First-principles data

According to LDA, ordered Sn0.5Ge0.25Si0.25 [P3m1] (remark: doubtful) has a shear modulus (VRH average) of 38.13 GPa, a VRH Young's modulus of 94.69 GPa, a C11 of 116.9 GPa, a C12 of 41.49 GPa, a C13 of 24.02 GPa and a C33 of 136.9 GPa. According to MACE-MPA-0 (machine-learned potential), CsScPBr [R3m] has a shear modulus (VRH average) of 15.26 GPa, a VRH Young's modulus of 39.46 GPa, a C11 of 52.90 GPa, a C12 of 28.48 GPa, a C13 of 14.99 GPa and a C33 of 63.18 GPa.